At the LDA level, CaHfO₃ in its perovskite form (epitaxial (110) film, 0% in-plane biaxial strain, P-1 symmetry, axes a_pc ≤ b_pc) (remark: the same calculation in r2SCAN+rVV10 missed its lab check; r2SCAN+rVV10 missed a lab check of how strain shifts anatase's soft mode) shows a proportion of the ionic dielectric response along a arising from the soft phonon of 0.42 and a fraction of the b-axis ionic permittivity due to the soft mode of 0.24.
According to transition-state theory on HSE06-D3(BJ)//r2SCAN+rVV10 with a ωB97M-V cluster correction, the reaction N-H* + Y(MeCp)3 → N-Y(MeCp)2* + MeCpH (first ligand exchange) on β-phase Si₃N₄(0001) at coverages of 6.0 NH₂ nm⁻² and 6.0 NH nm⁻² (simulation box cross-sectional area: 1.50 nm2) (remark: r2SCAN+rVV10 missed its lab check on barriers) has a log10 of the first-order rate constant in s⁻¹ for barrier crossing from the adsorbed state at 100 °C of -12.9, a log10 of the first-order rate constant in s⁻¹ for barrier crossing from the adsorbed state at 200 °C of -7.6, a log10 of the first-order rate constant in s⁻¹ for barrier crossing from the adsorbed state at 300 °C of -4.1 and a log10 of the first-order rate constant in s⁻¹ for barrier crossing from the adsorbed state at 400 °C of -1.7.
At the HSE06 level, the carbon interstitial (Cᵢ) in rhombohedral Bi₂Se₃ (remark: this charge state isn't settled) shows a d_NN(C–Se) at q = +4 of 1.84 Å, a d_NN(C–Se) at q = +3 of 1.87 Å, a d_NN(C–Se) at q = 0 of 1.80 Å and a d_NN(C–Se) at q = -2 of 1.90 Å.
According to ωB97M-V/SMD//B3LYP-D4, acetic-acid-assisted hydrolysis of the Si-O bond in SiF₃-OSi(OH)₃, a cluster model of SiO₂, in aqueous solution (3 additional explicit waters, etchant concentration 1 mol/L, associative mechanism, alternative to the lowest-energy path located) (remark: this method missed its lab check) has a maximum Gibbs energy rise from the reactants or any minimum to a later transition state at 25 °C of 37.0 kJ mol⁻¹.
At the HISS level, F_O in amorphous In-Ga-Zn-O (In:Ga:Zn = 1:1:2) (O site, defect-free cell: d(O–In) = 2.04, 2.17 Å, d(O–Zn) = 2.07, 2.10 Å) (remark: a learned potential made the glass; not checked against measurements; one site in one model) shows a Fermi level, counted upwards from the conduction band minimum, at which the ion takes two electrons and parts into a neutral O vacancy and a distant ion (charge +1) of 0.08 eV.
According to RPBE on rescaled rev-vdW-DF2 geometries, substitutional Pd at a site 2.2 Å below the Nb(110) surface (remark: the same calculation in rev-vdW-DF2 missed its lab check on pure metals) has an energy to replace one niobium atom with palladium using the elemental solids as reservoirs of -0.29 eV and an energy change on moving the impurity to this site from an equivalent site 4.6 Å below the surface of 0.53 eV.
According to r2SCAN+rVV10, the reaction H(g) + NH2* → NH* + H2(g) (abstraction by a radical) at a surface C atom on (110) surface of diamond covered with hydrogen except at the reaction site (H bonded to a neighbouring C, A = 1.07 nm² per cell) has a transition-state Bader charge of the reacting N atom of -0.90 e.
At the r2SCAN ΔSCF level, an O atom (of a hydroxyl; neighbours Ga at 1.97 Å (which has 5 O), Ga at 2.10 Å (5 O), Ga at 2.23 Å (5 O); H at 0.964 Å; 0.96 Å from the defect) at interstitial H (charge -1; as a hydroxyl; nearest metals Ga at 2.6 Å, Ga at 2.6 Å, Ga at 2.7 Å, Ga at 2.8 Å and Ga at 3.0 Å) in a-InGaO (In:Ga = 1:5) (remark: a learned potential made the glass; metals trap two of the electrons, and in HSE06 such forms are almost never as stable as charge +1; includes a lasting rearrangement of the glass; without the cell's charged background, about 0.2 eV higher per unit of positive charge) shows a ΔBE(O 1s) relative to the O mean in the defect-free film of 1.48 eV.
According to harmonic transition-state theory on RPBE//rev-vdW-DF2, the formation of SiH₂CH₃* and H* from SiH₃CH₃* on the Co/Si-terminated CoSi(100) slab at an initial coverage of 13.7 Si* per nm² (slab area 1.17 × 10⁻¹⁴ cm² per cell) has a base-10 logarithm of the per-site reverse rate constant in s⁻¹ at 300 °C and unit coverages of -4.2 and a log10 γ at 300 °C, γ = reaction probability per gas-surface collision of -11.1.
At the RPBE//r2SCAN+rVV10 level, the ligand transfer F* + SnCl2 → Cl* + SnFCl, which hands Cl to a top Li atom (originally bonded to 5 F) on LiF(100) surface (periodic surface cell, 1.18 nm² in area) (remark: r2SCAN+rVV10 missed its lab check on barriers; no saddle was found; the product has a lower form) shows an activation energy from the adsorbed state of 1.96 eV.
According to r2SCAN, F on As's site in Ga7AlAs8 (space group F-43m) (an ordered alloy, on the 16e site with 1 Al + 3 Ga neighbours at a mean 2.45 Å) has a d_NN(F–Al) at q = +2 of 1.74 Å, a displacement of F from the lattice site in charge state +2 of 0.64 Å, a d_NN(F–Al) at q = 0 of 1.79 Å and a displacement of F from the lattice site in charge state 0 of 1.20 Å.
According to r2SCAN on HSE06 geometries, gold replacing aluminum (AuAl) in sapphire (Al₂O₃) (charge -1, spin 1/2, about C1 symmetry, nucleus: Au with 6 O at 2.05 to 2.42 Å, part of the defect and with the most spin) has a ∫(ρ↑ − ρ↓) dV over the atom's Voronoi cell of 0.540 electrons.